DFT results

* bare Cu(111), surface Cu atom (bonded to 9 Cu, and to O of the adsorbate; 0.1 Å above the adsorbate-free surface's top heavy atom) beside intact adsorbed PO(OMe)3, coverage 1.14 per nm²: r2SCAN on r2SCAN+rVV10 geometries ground-state Bader charge of Cu 0.18 e, net Bader charge of the core-ionized copper atom, core-hole charge included 0.68 e
* bare Cu2O(111), surface Cu atom (bonded to O, and to N of the adsorbate; 0.3 Å below the adsorbate-free surface's top heavy atom) beside intact adsorbed SiMe2(NMe2)2, coverage 0.81 per nm²: r2SCAN on r2SCAN+rVV10 geometries (remark: another termination may be more stable; the surface is metastable, as it has a lower form) ground-state Bader charge of Cu 0.53 e, net Bader charge of the core-ionized copper atom, core-hole charge included 1.10 e